According to DFT (PBE), a (100)-oriented surface of titanium tin oxide (TiSnO$_{4}$) (I$\bar{4}$m2, tetragonal) (film thickness 5.7 Å) has a theoretical minimum direct energy gap of 2.284 eV.
At the r2SCAN meta-GGA level, L12 PdPt$_{3}$ shows an E$_{form}$ of -0.03 eV atom⁻¹.
At the PBE+D3(BJ) level, indium sulfide (InS) (P6$_{3}$/mmc, hexagonal) shows an a of 3.868 Å and a c of 16.20 Å.
According to DFT-LDA, GeSi$_{2}$N$_{4}$ (P2$_{1}$/m, monoclinic) (remark: doubtful: it includes the strain energy of another functional's geometry) has an E$_{form}$ of -1.11 eV atom⁻¹.
At the r2SCAN meta-GGA level, a Sr$_\text{Ba}$ center in BaFe$_{2}$PAs (I4mm, tetragonal) (1/5 substitution) shows a density of states within about 0.4 eV of the Fermi energy of 0.637 states/eV per atom.
At the PBE+D3(BJ) level, ZnAg (C2/m) shows a density of states within about 0.4 eV of the Fermi energy of 0.240 states/eV per atom.
At the DFT (PBEsol) level, a (001)-oriented surface of hafnium telluride (HfTe$_{2}$) (Fd$\bar{3}$m, cubic) (film thickness 5.6 Å) shows a VBM depth below vacuum of 5.04 eV.
At the PET-MAD-S 1.6 (machine-learned potential) level, a (11$\bar{2}$0)-oriented surface of aluminum oxide (Al$_{2}$O$_{3}$) (R3m, rhombohedral) (film thickness 4.5 Å) shows a specific surface energy of 1.70 J m-2. As measured, Al2O3 (phase not stated) has a mean surface energy of 0.905 J/m² (face).
At the MACE-MPA-0 (machine-learned potential) level, the (11-20) surface of ZnSiP2 (P3m1) (7.5 Å film) shows a specific surface energy of 0.45 J m-2.
According to PBEsol+D3, the ordered HgSe$_{0.8}$Te$_{0.2}$(100) surface (I$\bar{4}$m2, tetragonal) (film thickness 4.4 Å) has a specific surface energy of 0.36 J m-2.
According to revPBE+D3(BJ), an ultrathin sheet of H$_{2}$ZnO$_{2}$ (P$\bar{3}$m1, trigonal) (4-layer) has a VBM depth below vacuum of 3.48 eV.
According to DFT (PBE), delta-Ni$_{2}$Al$_{3}$ has an a of 4.042 Å, a c of 4.907 Å, a D$_{calc}$ of 4.743 g/cm3, a mean nearest-neighbor separation of 2.445 Å and an average bond length from Al to its 6 closest atoms of 2.512 Å. As measured, Ni2Al3 (P-3m1) has a = 4.04, c = 4.9 Å (D5_13 type) and a density of 4.9 g/cm³.
According to BLYP, a P$_\text{O}$ center (site 3 of 3) in TiSi$_{2}$O$_{6}$ (C2, monoclinic) (1/24 substitution) (remark: doubtful: it includes the strain energy of another functional's geometry) has a ΔE$_{sub}$ of 5.90 eV.
According to r2SCAN meta-GGA, intermetallic PtSn$_{4}$ (Ccce, orthorhombic) has an E$_{form}$ of -0.22 eV atom⁻¹.
At the PBE+D3(BJ) level, TiSSe (P3m1, trigonal) shows an a of 3.416 Å, a c of 5.736 Å, a D$_{calc}$ of 4.553 g/cm3, a mean nearest-neighbor separation of 2.449 Å and a mean interlayer d-spacing of 5.736 Å.
According to DFT (PBEsol), intermetallic AuAg$_{3}$ (P$\bar{6}$m2, hexagonal) has an a of 2.854 Å and a c of 9.470 Å.